First-principles data

With SCAN, we obtain for β-MoB2 [R-3m] (remark: doubtful: it includes the strain energy of another functional's geometry) a ΔE relative to P63/mmc of -4.08 meV per atom.
Calculations on h-BN-type magnesium oxide (initialized in the wurtzite phase) with r²SCAN (remark: doubtful: it includes the strain energy of another functional's geometry) yield a ΔE relative to P63/mmc of -0.12 meV per atom.
Calculations on epsilon-gallium telluride [#187] with rev-vdW-DF2 yield a ΔE relative to P63/mmc of -0.90 meV per atom.
Calculations on w-BN [P63mc] with SevenNet-l3i5 (machine-learned potential) (remark: doubtful: it includes the strain energy of another functional's geometry) yield a ΔE relative to P63/mmc of 77.86 meV per atom.
With PW91, we obtain for chromium antimonide [#194] (initialized in the wurtzite phase) (remark: doubtful: it includes the strain energy of another functional's geometry) a ΔE relative to P63/mmc of 293.1 meV per atom.
With r²SCAN, we obtain for cubic perovskite strontium manganite (remark: not the ground state; doubtful: it includes the strain energy of another functional's geometry) a ΔE relative to P63/mmc of 40.02 meV per atom.
Calculations on titanium phosphide [#225] (C2/m symmetry prior to optimization) with MACE-MPA-0 (machine-learned potential) yield a ΔE relative to P63/mmc of -14.90 meV per atom.
With LDA, we obtain for delta′-niobium nitride [#194] (starting model isostructural with NiAs) (remark: doubtful: it includes the strain energy of another functional's geometry) a ΔE relative to P63/mmc of 138.9 meV per atom.
With MACE-MPA-0 (machine-learned potential), we obtain for tetragonal strontium titanate [#140] a ΔE relative to P63/mmc of -42.61 meV per atom.
Calculations on BiHgO2 [#11] with MACE-MPA-0 (machine-learned potential) (remark: doubtful: it includes the strain energy of another functional's geometry) yield a ΔE relative to P63/mmc of -85.25 meV per atom.
With PBEsol, we obtain for GaTi3 [#225] a ΔE relative to P63/mmc of 136.2 meV per atom and a polycrystalline Poisson's ratio ν (Hill average) of 0.369.
With AIREBO (force field), we obtain for 3R graphite (carbon) (R-3m (form 2) before relaxation) (remark: doubtful: it includes the strain energy of another functional's geometry) a ΔE relative to P63/mmc of -0.42 meV per atom.
With SCAN, we obtain for BC8 tin (remark: doubtful: it includes the strain energy of another functional's geometry) a ΔE relative to P63/mmc of 80.65 meV per atom.
Calculations on copper(II) selenide [#129] with TPSS (remark: doubtful: it includes the strain energy of another functional's geometry) yield a ΔE relative to P63/mmc of -8.03 meV per atom.
Calculations on indium monosulfide [#194] (starting model isostructural with NiAs) with r2SCAN+D3(BJ) (remark: doubtful: it includes the strain energy of another functional's geometry) yield a ΔE relative to P63/mmc of 193.6 meV per atom.
With PBE+D2, we obtain for zinc-blende molybdenum mononitride (remark: doubtful: it includes the strain energy of another functional's geometry) a ΔE relative to P63/mmc of 297.5 meV per atom.
Calculations on vanadium nitride [#194] (starting model isostructural with NiAs) with GFN1-xTB (tight binding) yield a ΔE relative to P63/mmc of -12.69 meV per atom.
Calculations on zirconium monoarsenide [#225] with r²SCAN (remark: doubtful: it includes the strain energy of another functional's geometry) yield a ΔE relative to P63/mmc of 66.72 meV per atom.
Calculations on C15 MgZn2 [Fd-3m] (started as R32) with PBE (remark: doubtful: it includes the strain energy of another functional's geometry) yield a ΔE relative to P63/mmc of 1.96 meV per atom.